Calculated properties

tetragonal AgSi3Sr (space group I4mm) by PET-OMAD-S (machine-learned potential) => bulk modulus 78 GPa
BaSr3Ga4In4 (space group Pm) by PBEsol => bulk modulus 42 GPa
tetragonal Ni2Sc3Zn (space group P4/mmm) by r2SCAN => bulk modulus 103 GPa
chalcopyrite magnesium germanium diphosphide by PBEsol => bulk modulus 69 GPa
orthorhombic CdHg4Se4Te (space group Imm2) by PBEsol => bulk modulus 49 GPa
rhombohedral Cd2MgSe4Zn (space group R3m) by PBEsol => bulk modulus 53 GPa
monoclinic CdMgTe4Zn2 (space group Pm) by PBEsol => bulk modulus 43 GPa
monoclinic ordered BCl0.5Br2.5 (space group Pm) by vdW-DF => bulk modulus 7 GPa
triclinic AlAsIn3P2Sb (space group P1) by PET-OMat-S (machine-learned potential) => bulk modulus 53 GPa
TiSi3C4 (space group Amm2) by PET-OMat-S (machine-learned potential) => bulk modulus 187 GPa
orthorhombic magnesium gallium oxide (space group Cmcm) by PBEsol => bulk modulus 190 GPa; vs experiment: MgGa2O4 (spinel, Fd-3m): bulk modulus 192 GPa (single crystal, 298 K, calculated from measured stiffnesses)
monoclinic Pt3Sn4 (space group C2/m) by MACE-MPA-0 (machine-learned potential) => bulk modulus 92 GPa
RhCo5 (space group P4/mmm) by PBEsol => bulk modulus 239 GPa
monoclinic Al3Cu2Ti (space group Pm) by PET-MAD-S 1.6 (machine-learned potential) => bulk modulus 108 GPa
tetragonal Nb2Si2TiZr (space group I4mm) by PBEsol => bulk modulus 160 GPa
rhombohedral ordered Sr0.5Ca0.5S (space group R-3m) by AM05 => bulk modulus 55 GPa